crystal & symmetry & theory & B$_{0}$ [GPa] \\
\hline
Al1 N5 Ti4 & R$\bar{3}$m, #166 & DFT (r2SCAN) & 290 \\
Li1 Mg1 O1 & P$\bar{3}$m1, #164 & DFT (r2SCAN) & 51 \\
In3 S4 & Fd$\bar{3}$m, #227 & r2SCAN+rVV10 & 65 \\
Ba3 O10 Ru2 & P3, #143 & DFT (r2SCAN) & 37 \\
Na2ZnB6 & P4/mmm & DFT (r2SCAN) & 85 \\
Ac1 Cd1 O1 P1 & R$\bar{3}$m, #166 & DFT (r2SCAN) & 83 \\
Y2CrN3 & Immm & DFT (PBEsol) & 189 \\
Ni2 O8 Pd3 & R$\bar{3}$m, #166 & r2SCAN+U & 103 \\
B4 Ru1 W1 & P$\bar{6}$m2, #187 & DFT (r2SCAN) & 315 \\
Cu3 H3 Pd4 & R3, #146 & r2SCAN+rVV10 & 167 \\
Ba8 Fe7 Ga1 O28 Si4 & P2, #3 & r2SCAN+U & 87 \\
C11H10BN2F3 & P1 & r2SCAN+rVV10 & 11 \\
Nb2 W1 Zr1 & Fm$\bar{3}$m, #225 & DFT (PBEsol) & 184 \\
Cu1 O1 Tl1 & C2/m, #12 & r2SCAN+U & 25 \\
Ge3 Nd1 Rh1 & I4mm, #107 & DFT (r2SCAN) & 108 \\
Mn6Al6Si5 & I4/mmm & r2SCAN+rVV10 & 168 \\
Ag2 Cd1 Mg2 Se4 & R$\bar{3}$m, #166 & r2SCAN+rVV10 & 70 \\
B6 Ba4 Be2 Cl2 I1 K1 O18 Ti2 & P4$_{2}$nm, #102 & DFT (r2SCAN) & 54 \\
As1 B1 C2 & I$\bar{4}$2d, #122 & DFT (r2SCAN) & 242 \\
K2MgTe2 & Cmc21 & r2SCAN+rVV10 & 20 \\
Cs(OF2)(PF6) & P-1 & r2SCAN+rVV10 & 14 \\
P1 S4 Tl1 & I$\bar{4}$, #82 & r2SCAN+rVV10 & 25 \\
As1 Ge1 Mo1 & Cm, #8 & DFT (r2SCAN) & 148 \\
Ca2FeOsO6 & P21/m & r2SCAN+U & 176 \\